First-principles data

bare (110) face of NiAl, O atom (bonded to H and C, and to Al of the surface) of intact adsorbed CF3COOH, surface concentration Γ = 1.08 nm⁻²; PBEsol ΔSCF on r2SCAN+rVV10 geometries (remark: its lab check passed, but had no case like this); O 1s core-level binding energy (CLBE, Fermi-level reference, aligned to one measured peak) 533.00 eV
AlCl3 on AlN(0001) with the top Al atoms 75% OH- and 25% H2O-covered, associative (non-dissociative) adsorption at 1.00 nm⁻²; rev-vdW-DF2//r2SCAN+rVV10 (remark: not checked against measurements; the slab has an unscreened polarization field; the surface is metastable, as it has a lower form; a bond of the surface opens); E_ads (vs. ½ Al2Cl6) -1.96 eV